{"compound": "copper", "space_group": "#225", "system": "substitutional Ag-F pair (both on Cu sites), 108-atom host supercell", "method": "PBEsol on rescaled r2SCAN geometries", "remark": "not checked against measurements; only an order of magnitude, with no vibrational entropy", "log10 of the equilibrium pairing constant (the pairs' concentration over the product of the lone atoms', all per host atom, in dilute solution at 100 °C)": 2.2, "log10 of the equilibrium pairing constant (the pairs' concentration over the product of the lone atoms', all per host atom, in dilute solution at 400 °C)": 1.3}